[r²SCAN] LaRu2Al2B (space group No. 123), neutral ruthenium antisite on the aluminum site, 24-atom cell: mean outward shift of the defect site's first shell of neighbours = -0.014 Å, largest shift of a host atom = 0.096 Å
[GGA-PBE] MgPbSSe (space group No. 160): calculated smallest direct gap = 1.151 eV
[GGA-PBE] LiCl (space group No. 139): lattice constant a = 3.638 Å, lattice constant c = 5.144 Å, density = 2.068 g/cm³, mean distance to the nearest neighbour = 2.572 Å, mean distance from Li to its 6 nearest neighbours = 2.572 Å; vs measured: LiCl (Fm-3m): density 2.07 g/cm³ (theoretical density)
[GGA-PBEsol] RhAuPb4(100) surface (space group No. 97), 7.0 Å film: density of states within about 0.2 eV of the Fermi level = 0.523 states/eV per atom